Calculated properties

Compound; Space group; Method; Result
PtHg2 (111) surface; P4/mmm; PBEsol; work function 4.6 eV
Sn3Se2S; Pnma; r²SCAN+rVV10 with the gap of HSE06, with independent particles; "film's extinction coefficient k at 365 nm 2.25; film's refractive index n at 365 nm 3.52"
V2O3(SeO3)2; P21/c; r²SCAN; "shear modulus 28 GPa; Young's modulus 69 GPa"
HgZnI4; I-4; LDA; "density 6.04 g/cm³; energy above competing phases 0 meV/atom"